DFT results

single N-for-O substitution in amorphous-phase InGaZnO4, at an O site originally bonded to Ga at 1.89 Å, Zn at 1.95 Å, In at 2.12 Å; r2SCAN meta-GGA (remark: a learned potential made the glass; not checked against measurements, and a related check on crystals missed; a single hole may be bound too weakly; one site in one model; includes a lasting rearrangement of the glass); effective U parameter (correlation energy): 0.27 eV
H_i near the SiO2/4H-SiC interface, polar (0001) and (000-1) faces, 1.6 Å into the amorphous SiO2 from interface 1, the Si face, (0001), of 4H-SiC against SiO2, bonded to 1 O at charge +1, bonded to 1 Si at charge -1; r2SCAN meta-GGA (remark: one site in one model; the H stays a proton, with its electrons on the stack's own atoms; its depth differs with its charge; the same calculation in HSE06 missed its lab check); effective correlation energy U_eff at charge state 0: -1.51 eV